Computed values

When InKH2O2 in C2 is calculated with DFT-PBEsol, the average K-site bond length (2 nearest neighbors) is 2.690 Å.